compound & space group & system & theory & shortest Cl-Ni distance [Å] & distance of Cl from the nearest ideal Si site (a vacated one) [Å] \\
\hline
nickel silicide Ni$_2$Si & Pnma & one Cl atom captured by the Si monovacancy, Cl next to 9 Ni & r2SCAN & 2.23 & 0.22 \\